Simulation summary

| Compound | Case | Functional | Remark | Result |
|---|---|---|---|---|
| α-cristobalite SiO2(101) surface with 4.9 single silanol groups per nm² | C atom (in C7H15N2, which has no bond to the surface; bonded to 3 H and N; one of 2 alike) of reacted N,N'-dimethyl-2,4-pentanediimine (enamine) (turned into C7H15N2 (with H from the slab, with no bond to the surface)), coverage = 0.61/nm2 | r2SCAN+rVV10 | other products may be lower | bond distance R(C–H) 1.09 angstrom; bond distance R(C–N) 1.45 angstrom; vertical offset Δz from the highest non-H atom of the pre-adsorption surface 1.5 angstrom |
| a-Al2O3 (7.2 F/nm²) | C atom (bonded to 3 H and C; C-C 1.54 Å; one of 2 alike) of intact adsorbed AlEt3, coverage = 0.90/nm2 | r2SCAN+rVV10 | one small patch, and a learned potential made the glass; the surface is metastable, as it has a lower form; partly dissociated, with a bond stretched by over 18%; a bond of the surface opens | bond distance R(C–H) 1.09 angstrom; vertical offset Δz from the highest non-H atom of the pre-adsorption surface 1.5 angstrom |
| Ru(0001) fully covered with fcc-site H | C atom (in C3H7O; bonded to H, O and 2 C) of reacted acetone (turned into C3H7O (with H from the slab, on Ru)), coverage = 0.99/nm2 | r2SCAN+rVV10 | other products may be lower | bond distance R(C–H) 1.10 angstrom; bond distance R(C–O) 1.45 angstrom; r(C-C) 1.51 angstrom; vertical offset Δz from the highest non-H atom of the pre-adsorption surface 3.0 angstrom |
| bare Mo(110) | C atom (bonded to 2 H, O and C) of intact adsorbed EtOH, coverage 0.89 per nm² | r2SCAN+rVV10 | - | bond distance R(C–H) 1.09 angstrom; bond distance R(C–O) 1.47 angstrom; r(C-C) 1.50 angstrom; vertical offset Δz from the highest non-H atom of the pre-adsorption surface 3.1 angstrom |
| hydroxylated monoclinic HfO2(-111) surface (2.3 terminal OH/nm², 2.3 bridging OH/nm²) | C atom (bonded to H, N and C) of intact adsorbed pyrrole, coverage = 0.76/nm2 | r2SCAN+rVV10 | - | bond distance R(C–H) 1.08 angstrom; bond distance R(C–N) 1.35 angstrom; r(C-C) 1.39 angstrom; vertical offset Δz from the highest non-H atom of the pre-adsorption surface 1.6 angstrom |
| pristine p(2×2)-reconstructed Si(100) with buckled dimers | C atom (bonded to H and C, and to Si of the surface; one of 2 alike) of intact adsorbed C2H2, coverage = 0.85/nm2 | r2SCAN+rVV10 | - | bond distance R(C–H) 1.09 angstrom; r(C-C) 1.35 angstrom; bond length between adsorbate C and surface Si 1.89 angstrom; vertical offset Δz from the highest non-H atom of the pre-adsorption surface 1.5 angstrom |